The band of the antisymmetric C-H stretch of CH3 bonded to In (4 modes per cell) at the reacting site after the step O-SiMe3* + InMe3 → O-InMe2* + SiMe4 (earlier: SiMe3(NMe2) binds at O-H and loses NMe2 as HNMe2) on hydroxylated α-cristobalite SiO₂(101) (single silanols, 4.9 OH/nm²) (1.6 nm² cell) was studied in DFT-PBEsol (remark: not checked against measurements; another conformer than in r2SCAN+rVV10; the product may have lower forms; rough, from few k-points), where its in-plane infrared intensity Ix + Iy per cell equals 4.7 km/mol.
Within DD-PBE0, F on O's site in amorphous In-Ga-Zn oxide (In:Ga:Zn = 2:1:2) (remark: a learned potential made the glass; not checked against measurements; some of the neutral vacancies are shallow in r2SCAN, and may ionise in a larger cell) is found to have a standard deviation over sites of the Fermi level, counted upwards from the conduction band minimum, at which the ion takes two electrons and parts into a neutral O vacancy and a distant ion (charge +1) of 0.22 eV.
Al/W-codoped ZrO₂ in the antipolar Pbca phase, 6.25 cation% Al and 3.12 cation% W (stress-free, one quasi-random Zr29Al2WO64 cell) was studied in DFT-PBEsol (remark: not checked against measurements), where its relative energy with respect to the ferroelectric Pca2_1 phase equals 4.7 meV per formula unit.
Within RPBE, interstitial P in Co (Fm-3m) (ferromagnetic, under 1 bar of P2, if no compound forms) (remark: not checked against measurements) is found to have a log₁₀ ceq (dissolved P atoms per host atom, T = 100 °C) of -14.0, a log₁₀ ceq (dissolved P atoms per host atom, T = 400 °C) of -9.6 and a log₁₀ ceq (dissolved P atoms per host atom, T = 800 °C) of -7.5.
Within PBE0-D3(BJ) on r²SCAN+rVV10 geometries, the reaction Si-O + HBr → Si-Br + H-O of one molecule with one Si-O bond in amorphous SiOCN (hydrogen content 11 at.%, cell composition Si₄₀O₄₀N₁₈C₁₀H₁₄) (at one 1.64 Å bond picked as typical, with the attacked Si bonded to 2 O and 2 C, and the leaving O to 2 Si at an angle of 120° to the bond) (remark: not checked against measurements; the glass is a bond-switching model) is found to have a reactant complex energy with respect to the isolated molecule and the empty glass of 0.75 eV.
Al-site Na (Na_{Al}) in AlN (aluminum nitride) (charge +2, spin 1, about C3v symmetry) was studied in r²SCAN on HSE06 geometries (remark: such values missed their lab check; the ground state is unsure; may be spin-contaminated; not corrected for spin contamination), where its axial ZFS DSS from the spin-spin interaction alone equals 4509 MHz and its magnitude of the transverse zero-field splitting from dipolar spin-spin coupling alone equals 0.00 MHz.
An O atom (bonded to 1 In and 2 Ga; 1.96 Å from the defect) at interstitial H (charge +1; as a hydroxyl; nearest metals Ga at 2.4 Å, Zn at 2.5 Å, Ga at 3.1 Å, Ga at 3.2 Å and Ga at 3.3 Å) in amorphous indium gallium zinc oxide with an atomic ratio of In:Ga:Zn = 1:4:1 was studied in DFT (r2SCAN) (remark: not checked against measurements; a learned potential made the glass; includes a lasting rearrangement of the glass; without the cell's charged background, about 0.2 eV higher per unit of positive charge; with the core hole its sign may differ), where its initial-state oxygen 1s core-electron binding energy minus its mean value in the film without defects equals 0.31 eV and its initial-state O 1s core-level shift (CLS) from the same atom's binding energy in the pristine structure equals 0.36 eV.
gaseous SbMe2(OSiMe3) (name: dimethyl(trimethylsiloxo)antimony) was studied in binary-encounter-Bethe (BEB) theory on G0W0 levels//ωB97X-D3(BJ) (remark: not checked against measurements), where its electron-impact total ionization cross section (TICS) at 10 eV equals 0.270 Å², its electron-impact total ionization cross section (TICS) at 12 eV equals 1.24 Å², its electron-impact total ionization cross section (TICS) at 15 eV equals 3.95 Å², its electron-impact total ionization cross section (TICS) at 20 eV equals 10.2 Å², its electron-impact total ionization cross section (TICS) at 30 eV equals 18.7 Å² and its electron-impact total ionization cross section (TICS) at 50 eV equals 25.0 Å².
Within DFT (r2SCAN), a Ga atom (bonded to 4 O; 3.38 Å from the defect) at an O vacancy (charge 0; the missing O was bonded to 2 Ga and 1 Zn; nearest metals Zn at 1.5 Å, Ga at 1.6 Å, Ga at 1.8 Å, Ga at 3.1 Å and Ga at 3.3 Å) in amorphous Ga-Zn oxide (Ga:Zn = 2:1) (remark: such values missed their lab check; a learned potential made the glass) is found to have a nuclear quadrupole coupling constant C_Q of ⁷¹Ga of 12.8 MHz and an EFG asymmetry parameter η of 0.43.
the exchange reaction NbF₅(g) + BBr₃(g) → NbBrF₄(g) + BBr₂F(g) was studied in r²SCAN-D4//ωB97X-D3(BJ) (remark: not checked against measurements), where its enthalpy of the singlet transition state relative to the separated reactants at 298 K equals -0.6 kJ/mol.
An In atom (bonded to 6 O; 3.99 Å from the defect) at interstitial H (charge -1; as H on metal; nearest metals In at 1.9 Å, In at 2.2 Å, Ga at 2.9 Å, Zn at 2.9 Å and In at 3.1 Å) in amorphous indium gallium zinc oxide with an atomic ratio of In:Ga:Zn = 10:1:1 was studied in DFT (r2SCAN) (remark: not checked against measurements; a learned potential made the glass; usually not the lowest form at this charge; without the cell's charged background, about 0.2 eV higher per unit of positive charge; with the core hole its sign may differ), where its initial-state indium 1s core-electron binding energy minus its mean value in the film without defects equals 0.26 eV and its initial-state In 1s core-level shift (CLS) from the same atom's binding energy in the pristine structure equals 0.07 eV.
the second transition state in the aqueous cleavage of the Hf-O bond of Hf(OH)3-OHf(OH)3 (a cluster model of HfO2) by H2PO4⁻ (3 further explicit waters, etchant at 1 mol/L, a path on which the metal first binds the new group; at this point: Hf-O breaks and H transfer) was studied in B3LYP-D4/C-PCM, where its interatomic distance r(Hf-O) for the bond to the departing group equals 2.773 Å and its imaginary frequency (absolute value) equals 145 1/cm.
the reaction Zr(MeCp)(CH3)* → Zr(MeCp)* + CH3* on Al-terminated D023-ZrAl3(110) was studied in rev-vdW-DF2 (remark: this method missed its lab check), where its activation energy (Ea) relative to the adsorbed reactant state equals 0.53 eV.
amorphous Ti30Al45N25 (melt-quenched) was studied in r²SCAN on PBEsol geometries (remark: its elements have begun to separate, so it may depend on the cell's size; a learned potential made the glass), where its density of states at the Fermi level equals 0.44 states/(eV atom).
Within PBEsol on rescaled r²SCAN geometries, a free-standing [100] NW (diameter 0.82 nm) of orthorhombic HfSi₂ (hafnium disilicide) (Cmcm, orthorhombic) (12 atoms per repeat, as Hf4Si8) (remark: not checked against measurements; partly reconstructed from the ideal cut) is found to have an energy per atom relative to the bulk crystal at 0 K of 1.079 eV atom⁻¹ and an excess energy per unit nominal surface area at 0 K of 2.22 J/m².
The band of the Ge-O stretch of OH bonded to Ge (4 modes per cell) at the reacting site before the step O-H* + HfCl4 → O-HfCl3* + HCl on germanium (100)-(2×1) surface with one OH group and one hydrogen atom per dimer and the groups lined up on one side of the row (1.3 nm² cell) was studied in DFT-PBEsol, where its average length of the stretching bonds equals 1.818 Å.
The band of the symmetric N-H stretch of weakly hydrogen-bonded NH2 bonded to two Hf (one mode per cell) at the reacting site after the step N-H* + MoO2Cl2 → N-MoO2Cl* + HCl on aminated monoclinic HfO2(001), with 3.8 bridging NH2 and 3.8 bridging OH per nm² (1.1 nm² cell) was studied in r²SCAN+rVV10 (remark: such values missed their lab check in r2SCAN+rVV10; the product may have lower forms), where its wave number (harmonic) equals 3449 1/cm and its harmonic vibrational frequency upon H-to-D isotopic substitution equals 2495 1/cm.
Within r²SCAN+rVV10 on rev-vdW-DF2 geometries, an ordered monolayer of the alcohol C4H10O (R-OH → RO* + ½ H2, R = butyl) on unmodified molybdenum (110) (3.58 molecules per nm², 1 per cell) (remark: this kind of calculation missed its lab check; such changes were mostly too negative) is found to have a WF shift vs. uncoated substrate of -1.76 eV.
Within RPBE, zinc segregated at the W(001)∥TiN(001) coincidence interface (one solute atom per 0.80 nm², matched at 8:9 surface cells, rotated by 45°, TiN strained by -0.2% and -0.2%) (remark: the same calculation in r2SCAN missed its lab check; an idealized interface, with no sites tried inside the TiN) is found to have a free-surface minus interface segregation energy per solute atom (Rice-Wang, negative = embrittling), with the solute on the TiN fracture surface of 1.41 eV.
NbCl₅* → NbCl₄* + Cl* on the Si-terminated NbSi₂(101̄2) surface with 6.5 CH₃/nm² preadsorbed (1.53 nm² cell) was studied in harmonic transition-state theory on rev-vdW-DF2 (remark: this method missed its lab check on clean surfaces' barriers; the surface itself rearranges; the layer rearranges into a higher form than its reference, and a lower one may exist; may include a further rebuilding of the surface; getting through the layer probably has a higher barrier; may be too fast, as any rise to the separated fragments isn't counted), where its log10(sr) at 300 °C, with sr the reactive sticking coefficient without blocking by the layer equals -7.7.
the reaction AlCpCl* → AlCl* + (Cp)* on Al-terminated Ni2Al3(10-11) was studied in harmonic transition-state theory on optB88-vdW//rev-vdW-DF2 (remark: the same calculation in rev-vdW-DF2 missed its lab check on barriers; the saddle has no imaginary mode on a rigid slab), where its log₁₀ of the forward rate constant kf (s⁻¹) at 200 °C equals 8.0, its log₁₀ of the forward rate constant kf (s⁻¹) at 300 °C equals 9.1, its log₁₀ of the forward rate constant kf (s⁻¹) at 400 °C equals 9.8 and its log₁₀(k_−1/s⁻¹), reverse step, per site with θ = 1 for each reacting adsorbate, T = 300 °C equals 3.0.
Within r²SCAN + transition-state theory, amorphous SnO₂ containing an H_i defect (156-atom sample no. 4) (remark: a learned potential made the glass; not checked against measurements) is found to have a proton/deuteron diffusivity ratio (100 °C) of 6.6, a proton/deuteron diffusivity ratio (200 °C) of 3.7, a proton/deuteron diffusivity ratio (300 °C) of 2.6 and a proton/deuteron diffusivity ratio (400 °C) of 2.1.
rock-salt MgO:(Li,F) with 1 Li_Mg and 1 F_O in 16 formula units (lowest arrangement found, stress-free, space group I4mm, pseudocubic axes a ≤ b ≤ c, single domain at 0 K and fixed strain) was studied in DFT-PBEsol (remark: not checked against measurements; r2SCAN+rVV10 misses the rise in permittivity seen in real (Be,Mg)O films), where its relative permittivity εr in the c direction from the D–E chord between ±1 MV/cm equals 10.5, its polarization change ΔP along c under an applied field of 1 MV/cm equals 0.84 μC cm⁻² and its stored energy density at 1 MV/cm along the c axis equals 0.42 J/cm³.
Within PBE0-D3(BJ)//ωB97X-D3(BJ), the gas-phase reaction CoCp(CO)2 + Si(OCH3)(OSiH3)3 → Co(CH3O)(CO)2 + Si(OSiH3)3(cyclo[CHCHCHCHCH]) (second reactant: a molecular model of a methoxy group; surface modeled: silica) (remark: not checked against measurements) is found to have a molar reaction enthalpy ΔrH at T = 298 K of 216.3 kJ/mol.
the reaction SiCl4* → SiCl3* + Cl* on Co/Si-terminated CoSi(100) precovered with 0.6 iPr-dad per nm² (1.56 nm² cell, iPr-dad: 1,4-diisopropyl-1,4-diazabutadiene) was studied in harmonic transition-state theory on r²SCAN+rVV10//rev-vdW-DF2 (remark: the same calculation in rev-vdW-DF2 missed its lab check on clean surfaces' barriers; any barrier to entering the layer is left out; DFT didn't follow the whole path; the slab's lower magnetic state isn't used; may be too fast, as any rise to the separated fragments isn't counted), where its log10(sr) at 300 °C, with sr the reactive sticking coefficient without blocking by the layer equals -0.2.
A Zn atom (neighbours O at 1.89, 1.94, 2.02 and 2.08 Å; nearest metal In at 2.90 Å) in amorphous indium gallium zinc oxide with an atomic ratio of In:Ga:Zn = 5:1:6 (defect-free, quenched sample 6) was studied in DFT (r2SCAN) (remark: not checked against measurements; a learned potential made the glass), where its initial-state zinc 1s core-electron binding energy minus its mean value in the film without defects equals 0.12 eV.
gaseous HfCl4(NMe3) (name: tetrachloro(trimethylamine)hafnium) was studied in binary-encounter-Bethe (BEB) theory on Hartree-Fock orbitals with an ωB97M-V threshold (remark: not checked against measurements), where its electron-impact total ionization cross section (TICS) at 12 eV equals 0.180 Å².
the gas-phase dissociative electron attachment e⁻ + CoCp(CO)(OH2) → CoCp(CO)⁻ + H2O was studied in r²SCAN-D4//ωB97X-D3(BJ) (remark: not checked against measurements; a ground state's spin is unsure), where its thermochemical threshold Eth(0 K) equals -0.76 eV.
Within hybrid DFT (HSE06), Al-site Nb (Nb_{Al}) in α-alumina (R3̄c, rhombohedral) (charge 0, spin 1, about C3 symmetry, nucleus: Nb with 6 O at 2.04 to 2.13 Å, part of the defect and with the most spin) (remark: not checked against measurements) is found to have a ⁹³Nb NQCC of -125 MHz and an EFG asymmetry parameter η of 0.00.
SiH₂I₂ adsorbed on a PtSi(011) slab (axes b < a < c), Si-terminated and precovered with 5.1 F per nm² (1.58 nm² cell) was studied in optB88-vdW//rev-vdW-DF2 (remark: the same calculation in rev-vdW-DF2 missed its lab check on clean surfaces; it may split as it lands), where its ΔE_ads (negative for stable adsorption) equals -0.58 eV.
A Be interstitial defect (Beᵢ) in GaN (gallium nitride) (charge +2, C3v symmetry, atom: the defect's Be, with 3 N and 6 Ga as neighbours) was studied in DFT (r2SCAN), where its single-atom spring constant k_max along the stiffest direction with all other atoms clamped equals 17.5 eV/Å², its middle eigenvalue of the on-site force-constant matrix with all other atoms held fixed equals 17.2 eV/Å² and its on-site force constant along the softest direction (all other atoms fixed) equals 8.12 eV/Å².
Within LAK on r²SCAN geometries, a Ga atom (bonded to 4 O; 3.33 Å from the defect) at interstitial H (charge -1; as a hydroxyl; nearest metals Ga at 2.4 Å, Zn at 2.6 Å, In at 2.8 Å, Ga at 3.0 Å and Ga at 3.1 Å) in amorphous indium gallium zinc oxide with an atomic ratio of In:Ga:Zn = 2:3:1 (remark: such values missed their lab check; a learned potential made the glass; metals trap two of the electrons, and in HSE06 such forms are almost never as stable as charge +1; includes a lasting rearrangement of the glass) is found to have a nuclear quadrupole coupling constant C_Q of ⁷¹Ga of 23.0 MHz.